First-principles data

a shorted capacitor of tetragonal (P4mm) BaTiO3 (001) between SrO-ended SrRuO3(001) electrodes, 17 cation planes thick, ending in TiO2, cubic perovskite SrRuO3 strained to fit the film, abrupt single-domain model, with Al in place of all the outermost cations at its top interface, polarized toward the top interface, planes counted from the interface that the polarization points away from by r²SCAN+rVV10 (remark: not checked against measurements) → average atoms-in-molecules (AIM) charge per cation in cation layer 1 2.30 e, average atoms-in-molecules (AIM) charge per cation in cation layer 2 1.56 e, average atoms-in-molecules (AIM) charge per cation in cation layer 3 2.29 e, average atoms-in-molecules (AIM) charge per cation in cation layer 4 1.56 e, average atoms-in-molecules (AIM) charge per cation in cation layer 5 2.29 e, average atoms-in-molecules (AIM) charge per cation in cation layer 6 1.56 e
conversion of AlH(N(CH3)3) adsorbed on W(110) into surface-bound Al(N(CH3)3) and one hydrogen adatom by RPBE//rev-vdW-DF2 → Ea from the adsorbed reactant 0.12 eV
gas-phase reaction GeCl3(SMe) → GeCl3 + SMe by ωB97M(2)//PBE0-D3(BJ) (remark: not checked against measurements) → ΔH_diss(298 K) of the bond 304.2 kJ/mol
gas-phase electron–SeI2 collision process yielding the SeI⁺ fragment ion, a neutral I atom and 2 free electrons by ωB97M-V//ωB97X-D3(BJ) (remark: not checked against measurements) → thermochemical reaction threshold ΔE(0 K) 10.24 eV
aluminum antimonide [No. 216], glide on (001) with slip vector 1/2[110], d = 1.54 Å between the atomic planes on either side of the cut by DFT-r2SCAN (remark: not checked against measurements) → γus (normal relaxation only) 1791 mJ/m², fraction of the full slip at which the generalized stacking fault energy peaks, relaxed only along the normal 0.5, τ_max (relaxed only along the normal) 15.06 GPa
Zn at the Σ3 (112)[1-10] symmetric tilt grain boundary in fcc Cu, one solute atom per 0.63 nm² by RPBE (remark: only its sign in r2SCAN was checked against measurements) → Rice-Wang change in work of separation per solute atom, solute at its most stable site on either fracture surface (negative if embrittling) -0.19 eV
a single Mo adatom at an A step (with a square microfacet) of Ru(0001) by transition-state theory on PBEsol (remark: the same calculation in r2SCAN+rVV10 missed its lab check on barriers) → hopping rate per path for step descent at 25 °C 4.9e-07 s⁻¹, hopping rate per path for step descent at 100 °C 0.0028 s⁻¹, hopping rate per path for step descent at 250 °C 55 s⁻¹, hopping rate per path for step descent at 400 °C 13000 s⁻¹
zinc-blende boron nitride, C_B defect, charge-neutral, 1 unpaired spin by r²SCAN + T-matrix and Boltzmann transport (remark: this method missed its lab check; leaves out scattering by the defect's spin or reorientation) → defect density threshold for 10% suppression of κph at T = 300 K 2.2e+19 per cm³, defect density threshold for 50% suppression of κph at T = 300 K 3.5e+20 per cm³